DFT results

Compound & Symmetry & Case & Theory & Remark & Result \\
\hline
silanol-terminated SiO2 (α-cristobalite, (101) face) with 4.9 single ≡Si–OH sites per nm² & - & Se atom (in C5H14OSbSeSi; bonded to Si and Sb) of the adsorbed product of the step O-Sb(OEt)2* + Se(SiMe3)2 → O-Sb(OEt)(Se(SiMe3))* + SiMe3(OEt) (earlier: Sb(OEt)3 binds at O-H and loses OEt as EtOH), 0.61 nm⁻² coverage & r²SCAN on r²SCAN+rVV10 geometries & the product may have lower forms & net Bader charge of the selenium atom in the ground state -0.95 e \\
cubic carbon & Fd-3m & C-site Se at the (111) ISF, net charge 0 e & r²SCAN (VASP) & - & Bader charge of Se at the site nearest the fault plane 1.0 e; minimum Se–C separation for the site nearest the fault plane 1.799 Å; Se off-site displacement (site nearest the fault plane) 0.32 Å; Bader charge of Se far from the fault 1.0 e; shortest Se–C bond length far from the fault 1.820 Å; Se off-site displacement (far from the fault plane) 0.22 Å \\
hexagonal aluminium nitride & P6_3mc & cleavage fracture on a (10-10) plane decorated with Se_N substitutional defects, wurtzite phase, Se areal density 1.62 nm⁻² (1 per 4 in-plane primitive cells), neutral supercell, cleavage plane between atomic layers separated by 1.79 Å, mixed Al/N termination on each side, Se on the relaxed cleavage surface & DFT (r2SCAN) & - & Se Bader charge -1.51 e; d_min(Se-Al) 2.445 Å; z(Se) − z(topmost host atom) 0.67 Å; μ(Se) 0.00 μ_B \\
zinc-blende ZnSe & F-43m & tin dopant on a zinc site (Sn_Zn), net charge +2 e & DFT (r2SCAN) & - & avg. Bader charge (4 Se sites, 2.6 Å from defect center) -0.72 e; avg. Bader charge (11 Zn sites, 4.1 Å from defect center) 0.80 e \\